DFT results

r2SCAN ΔSCF on HSE06 geometries run on amorphous Hf0.5Zr0.5O2 on amorphous SiO2, O atom (bonded to 3 Zr at 2.00 to 2.22 Å; 2.2 Å from the defect's centre; 5.2 Å into the amorphous Hf0.5Zr0.5O2 from the interface) at an O vacancy (charge -2; 5.6 Å into the amorphous Hf0.5Zr0.5O2 from the interface) in a stack (remark: atoms' shifts narrowly missed their lab check; one small model of the interface; includes a wider rearrangement of the stack) finished: O 1s CLS vs. mean BE inside defect-free a-Hf0.5Zr0.5O2 = -0.60 eV
HSE06 ΔSCF run on interface model of monoclinic HfO2(001) on a-SiO2, O atom (bonded to 4 Hf at 2.13 to 2.25 Å; 3.0 Å from the defect's centre; 2.7 Å into the monoclinic HfO2 from the interface) at an O vacancy (charge 0; 3.5 Å into the monoclinic HfO2 from the interface) in a stack (remark: atoms' shifts narrowly missed their lab check; one small model of the interface) finished: O 1s core-level shift relative to the mean binding energy inside the defect-free monoclinic HfO2 = 0.49 eV
r2SCAN ΔSCF run on HfO4Zr in Pc, Mg atom occupying a Hf lattice site complexed with a W atom occupying a Hf lattice site, polar orthorhombic phase, Hf and Zr in alternate (001) planes, charge 0, atom: O with 1 W at 1.79 Å, 1 Zr at 2.33 Å and 1 Mg at 2.44 Å, 1.8 Å from the defect (remark: such values missed their lab check) finished: O 1s XPS chemical shift vs. the equivalent site in the defect-free crystal = 0.96 eV, O 1s core-level shift with respect to the site-averaged pristine bulk value = 0.74 eV, initial-state contribution to the O 1s core-level shift relative to the same site in the perfect crystal = 1.41 eV, final-state contribution to the O 1s core-level shift relative to the same site in the perfect crystal = -0.45 eV
r2SCAN ΔSCF run on a-In-Ga-O (cation ratio In:Ga = 3:1), O atom (neighbours In at 2.08 Å (which has 5 O), In at 2.12 Å (5 O), In at 2.12 Å (5 O); 2.68 Å from the defect) at an O vacancy (charge +2; the missing O was bonded to 3 In; nearest metals In at 2.4 Å, In at 2.6 Å, In at 2.8 Å, In at 2.8 Å and Ga at 2.9 Å) (remark: not checked against measurements; a learned potential made the glass; without the cell's charged background, about 0.2 eV higher per unit of positive charge) finished: O 1s core-level shift (CLS) from the mean O binding energy in the pristine film = 0.10 eV
LAK ΔSCF on r2SCAN geometries run on a-In–Ga–Zn–O with cation ratio In:Ga:Zn = 1:2:1, O atom (neighbours Ga at 1.93 Å (which has 4 O), Ga at 1.93 Å (4 O), Zn at 1.99 Å (4 O), Zn at 2.20 Å (4 O); 2.36 Å from the defect) at an O vacancy (charge +2; the missing O was bonded to 1 In, 2 Ga and 1 Zn; nearest metals In at 2.2 Å, Ga at 2.3 Å, Ga at 2.3 Å, Zn at 2.4 Å and Ga at 3.2 Å) (remark: not checked against measurements; a learned potential made the glass; includes a lasting rearrangement of the glass; without the cell's charged background, about 0.2 eV higher per unit of positive charge) finished: O 1s core-level shift (CLS) from the mean O binding energy in the pristine film = 1.46 eV
LAK ΔSCF on r2SCAN geometries run on a-In-Zn-O (cation ratio In:Zn = 1:5), O atom (neighbours Zn at 1.91 Å (which has 4 O), In at 2.11 Å (5 O), In at 2.14 Å (5 O); 2.6 Å from the defect) at an O vacancy holding two H (charge 0; as two H on metals; the missing O was bonded to 4 Zn; nearest metals Zn at 1.7 Å, Zn at 2.0 Å, Zn at 2.1 Å, Zn at 2.6 Å and In at 3.1 Å) (remark: not checked against measurements; a learned potential made the glass) finished: O 1s core-level shift (CLS) from the mean O binding energy in the pristine film = 0.19 eV
PBEsol ΔSCF on r2SCAN geometries run on Mo(110)/a-Al2O3/Mo(110) (+6.2 O/nm²), O atom (bonded to 2 Al at 1.81 to 1.84 Å and 1 Mo at 2.16 Å; 2.7 Å from the defect's centre; 1.9 Å into the amorphous Al2O3 from the electrode's outer plane) at interstitial O (1.1 Å outside the electrode's outer plane) in a stack (remark: atoms' shifts narrowly missed their lab check; one small model of the interface; the stack has a lower, rebuilt form; the shift's zero is unsure by a few tenths of an eV) finished: O 1s core-level shift relative to the mean binding energy 3 to 5.5 Å from the metal in defect-free amorphous Al2O3 = -1.33 eV, O 1s binding energy shift due to initial-state effects, taking as reference the mean line 3 to 5.5 Å from the metal in the defect-free amorphous Al2O3 layer = -0.22 eV, core-hole screening contribution to the O 1s binding energy shift, referenced to the average over sites 3–5.5 Å from the metal in defect-free a-Al2O3 = -1.11 eV
r2SCAN ΔSCF run on alpha-Al2O3 in R-3c, Hf on Al's site next to Zr on Al's site, charge 0, atom: O with 2 Al at 1.83 to 1.84 Å, 1 Hf at 2.15 Å and 1 Zr at 2.19 Å, 2.1 Å from the defect (remark: such values missed their lab check) finished: O 1s core-level binding energy shift from the defect-free crystal = -0.40 eV, initial-state O 1s binding-energy shift with respect to the pristine crystal = -0.03 eV, core-hole screening component of the oxygen 1s XPS chemical shift vs. the defect-free crystal = -0.37 eV
PBEsol ΔSCF on r2SCAN geometries run on monoclinic O2Zr in P21/c, C atom occupying an O lattice site complexed with a Sr atom occupying a Zr lattice site, charge +2, on the O site with 3 Zr at 2.05 to 2.16 Å, atom: O with 1 C at 1.31 Å, 2 Zr at 2.16 to 2.35 Å and 1 Sr at 2.40 Å, 1.3 Å from the defect (remark: such values missed their lab check) finished: O 1s XPS chemical shift vs. the equivalent site in the defect-free crystal = 3.12 eV, O 1s core-level shift with respect to the site-averaged pristine bulk value = 2.90 eV
HSE06 ΔSCF on r2SCAN geometries run on a-In–Ga–Zn–O with cation ratio In:Ga:Zn = 4:1:1, O atom (neighbours In at 2.11 Å (which has 5 O), In at 2.21 Å (6 O), In at 2.36 Å (6 O), In at 2.45 Å (4 O); 3.62 Å from the defect) at an O vacancy holding one H (charge -1; as H on metal; the missing O was bonded to 1 In and 2 Ga; nearest metals Ga at 1.6 Å, In at 1.7 Å, Ga at 2.1 Å, In at 3.5 Å and In at 3.6 Å) (remark: not checked against measurements; a learned potential made the glass; it may ionize in a larger cell; metals trap two of the electrons, and in HSE06 such forms are almost never as stable as charge +1; without the cell's charged background, about 0.2 eV higher per unit of positive charge) finished: O 1s core-level shift (CLS) from the mean O binding energy in the pristine film = -0.46 eV
HSE06 ΔSCF run on bilayer of a-Al2O3 on top of a-In3GaZn2O8, O atom (bonded to 1 Zn at 1.92 Å and 2 In at 2.03 to 2.12 Å; 2.9 Å from the defect's centre; 5.9 Å into the amorphous In3GaZn2O8 from the interface) at an O vacancy with added N (charge +1; 7.0 Å into the amorphous In3GaZn2O8 from the interface) in a stack (remark: atoms' shifts narrowly missed their lab check; one small model of the interface; includes a wider rearrangement of the stack) finished: O 1s CLS vs. mean BE inside defect-free a-In3GaZn2O8 = -0.19 eV
HSE06 ΔSCF on r2SCAN geometries run on a-In-Zn-O (cation ratio In:Zn = 1:2), O atom (neighbours Zn at 2.00 Å (which has 4 O), Zn at 2.03 Å (5 O), In at 2.13 Å (5 O), In at 2.19 Å (5 O)), quenched structure 3, no defects (remark: not checked against measurements; a learned potential made the glass) finished: O 1s core-level shift (CLS) from the mean O binding energy in the pristine film = 0.12 eV
PBEsol ΔSCF on r2SCAN+rVV10 geometries run on W(110) (clean surface), O atom (bonded to O, and to W of the surface) of intact adsorbed O2, adsorption density 0.88 nm⁻² (remark: not checked against measurements; at best metastable, as a reacted form is lower) finished: O 1s BE shift from O with 2 bonded H neighbors in H2O vapor (WF of the adsorbate-free surface added) = -2.19 eV
r2SCAN ΔSCF on r2SCAN+rVV10 geometries run on p(2×2) asymmetric-dimer phase of clean Si0.5Ge0.5(100), O atom (bonded to O, and to Si of the surface) of intact adsorbed O2, adsorption density 0.82 nm⁻² (remark: not checked against measurements; one random arrangement of the alloy; at best metastable, as a reacted form is lower; less sure, as electrons probably drifted into a level that the hole pulls down) finished: O 1s BE shift from O with 2 bonded H neighbors in H2O vapor = -3.51 eV, core-hole screening part of the O 1s CLS relative to O coordinated to 2 H in an isolated H2O molecule = -4.73 eV
r2SCAN ΔSCF run on non-crystalline Ga2O3, O atom (of those within 4 Å) whose 1s level changes most at an O vacancy holding one H (charge -1; with two electrons trapped on metals) (remark: not checked against measurements; a learned potential made the glass; without the cell's charged background, about 0.2 eV higher per unit of positive charge; some sites aren't minima in HSE06; some sites include a lasting rearrangement of the glass) finished: average O 1s binding energy shift of 27 sites with respect to the O average in the defect-free film = -0.34 eV, lowest O 1s core-level shift among 27 sites, relative to the mean O 1s binding energy of the defect-free film = -1.15 eV, O 1s core-level binding energy shift relative to the O average in the defect-free film (maximum over 27 sites) = 0.66 eV, average O 1s binding energy shift of the 4 O atoms coordinated by 2 Ga, with respect to the O average in the defect-free film = -0.78 eV, average O 1s binding energy shift of the 22 O atoms coordinated by 3 Ga, with respect to the O average in the defect-free film = -0.31 eV
r2SCAN ΔSCF on r2SCAN+rVV10 geometries run on Cu(111) (clean surface), O atom (bonded to 3 Cu of the surface) of the adsorbed product of the step MoO2Cl2 → MoOCl2* + O*, adsorption density 1.14 nm⁻² (remark: not checked against measurements; not fully relaxed in its magnetic state; the product may have lower forms) finished: O 1s binding energy shift relative to O bonded to Mo in gas-phase MoO2Cl2 (work function of the adsorbate-free surface added) = -4.83 eV, O 1s BE shift, initial-state part (adsorbate-free surface WF added, reference: O bonded to Mo in gas-phase MoO2Cl2) = -1.47 eV, electronic relaxation part of the work-function-corrected oxygen 1s XPS shift vs. O attached to Mo in MoO2Cl2 vapour (Φ of the adsorbate-free surface added) = -3.36 eV